## Ca3AlO in Pm-3m, at the lattice parameters of Ca3InO
v2-sregTM results
near-Fermi-level density of states (DOS, window half-width ≈ 0.2 eV): 0.697 states/eV per atom

## 1T-TaS2
LDA+SOC results
near-Fermi-level density of states (DOS, window half-width ≈ 0.2 eV): 0.456 states/eV per atom
mean magnitude of the group velocity on the Fermi surface: 5.718 10⁵ m/s

## RhPt2Cu in Pmmm
DFT-PBEsol results
near-Fermi-level density of states (DOS, window half-width ≈ 0.2 eV): 1.320 states/eV per atom
mean magnitude of the group velocity on the Fermi surface: 2.598 10⁵ m/s
Voigt–Reuss–Hill shear modulus: 90.93 GPa
polycrystalline Young's modulus (Hill): 244.2 GPa
Poisson's ratio (Voigt–Reuss–Hill average): 0.343
longitudinal sound speed in the polycrystalline material: 4.766 km s⁻¹

## Ga3AsN2 in I-4m2
PBEsol+D3(BJ) results
near-Fermi-level density of states (DOS, window half-width ≈ 0.2 eV): 0.091 states/eV per atom

## Ta2W3Ni in R-3m
DFT-PBEsol results
near-Fermi-level density of states (DOS, window half-width ≈ 0.2 eV): 1.232 states/eV per atom
Voigt–Reuss–Hill shear modulus: 82.86 GPa
polycrystalline Young's modulus (Hill): 224.9 GPa
stiffness matrix element C11: 413.0 GPa
stiffness matrix element C12: 223.8 GPa
stiffness matrix element C13: 167.0 GPa

## HfNi4Cu in F-43m, on the lattice of TaNi4Cu
r²SCAN+SOC results
near-Fermi-level density of states (DOS, window half-width ≈ 0.2 eV): 0.555 states/eV per atom

## TaV2SiC4 in P3m1, ε_biax = +2% in the (10-10) plane
TM results
near-Fermi-level density of states (DOS, window half-width ≈ 0.2 eV): 0.609 states/eV per atom

## La3Ga in I4/mmm
WC results
near-Fermi-level density of states (DOS, window half-width ≈ 0.2 eV): 1.212 states/eV per atom
mean magnitude of the group velocity on the Fermi surface: 4.024 10⁵ m/s

## Y3Rh2Ag in P4/mmm, on the lattice of Sc3Rh2Ag
DFT-PBEsol results
near-Fermi-level density of states (DOS, window half-width ≈ 0.2 eV): 0.570 states/eV per atom
directionally averaged bare plasma frequency: 5.170 eV
Drude ħω_p (ab-plane component): 5.475 eV
intraband plasma frequency ω_p (E ∥ c): 4.496 eV
(ρλ)_avg over directions: 10.83 10⁻¹⁶ Ω m²
basal-plane ρλ: 9.262 10⁻¹⁶ Ω m²

## Y3Te2Se in P-3m1
LDA (VWN) results
near-Fermi-level density of states (DOS, window half-width ≈ 0.2 eV): 0.627 states/eV per atom

## CaZnSn in P6_3mc, under an applied pressure of 1 GPa
OFR2 results
near-Fermi-level density of states (DOS, window half-width ≈ 0.2 eV): 0.095 states/eV per atom

## Y4Au3Li in P4/mmm, ε_biax = +2.4% in the (001) plane
HSEsol results
near-Fermi-level density of states (DOS, window half-width ≈ 0.2 eV): 0.492 states/eV per atom
strain-induced change in total energy: 11.99 meV/atom
mean in-plane stress σ_∥ (positive = tensile): 3.110 GPa

## RhCu4Al5 in P4/mmm
LAK results
near-Fermi-level density of states (DOS, window half-width ≈ 0.2 eV): 0.309 states/eV per atom

## WRh2Al in P4/mmm
OFR2 results
near-Fermi-level density of states (DOS, window half-width ≈ 0.2 eV): 0.299 states/eV per atom
mean magnitude of the group velocity on the Fermi surface: 6.198 10⁵ m/s

## ScPdGa in P-6m2
DFT-PBEsol results
near-Fermi-level density of states (DOS, window half-width ≈ 0.2 eV): 0.583 states/eV per atom
mean magnitude of the group velocity on the Fermi surface: 4.430 10⁵ m/s
Voigt–Reuss–Hill shear modulus: 41.90 GPa
polycrystalline Young's modulus (Hill): 111.8 GPa
stiffness matrix element C11: 218.5 GPa
stiffness matrix element C12: 131.8 GPa

## Lu5In in P4/mmm, at the lattice parameters of Y5In
PBEsol+SOC results
near-Fermi-level density of states (DOS, window half-width ≈ 0.2 eV): 1.291 states/eV per atom

## ZrTiRu in I4mm
DFT (LDA) results
near-Fermi-level density of states (DOS, window half-width ≈ 0.2 eV): 0.961 states/eV per atom
mean magnitude of the group velocity on the Fermi surface: 2.954 10⁵ m/s

## Hf3NbN4 in Pmmm
BLYP results
near-Fermi-level density of states (DOS, window half-width ≈ 0.2 eV): 0.349 states/eV per atom

## RhPt2Zn in P4/mmm
HSE12s results
near-Fermi-level density of states (DOS, window half-width ≈ 0.2 eV): 0.592 states/eV per atom
mean magnitude of the group velocity on the Fermi surface: 5.261 10⁵ m/s

## Ti2NbSn in Fm-3m
WC+SOC results
near-Fermi-level density of states (DOS, window half-width ≈ 0.2 eV): 0.774 states/eV per atom
mean magnitude of the group velocity on the Fermi surface: 3.213 10⁵ m/s

## Nb3W5 in P4/mmm
SCAN+rVV10 results
near-Fermi-level density of states (DOS, window half-width ≈ 0.2 eV): 0.465 states/eV per atom

## NiAg2Cu3 in P2/m
HISS results
near-Fermi-level density of states (DOS, window half-width ≈ 0.2 eV): 0.244 states/eV per atom

## ZrCo3B in Pm-3m, at the lattice parameters of ZrRh3B
GAM results
near-Fermi-level density of states (DOS, window half-width ≈ 0.2 eV): 0.859 states/eV per atom
degree of spin polarisation around E_F: -14.51 %
largest single-site spin moment (m_max): 1.337 μB

## Ba2CuO4 in I4/mmm
DFT (LDA) results
near-Fermi-level density of states (DOS, window half-width ≈ 0.2 eV): 0.521 states/eV per atom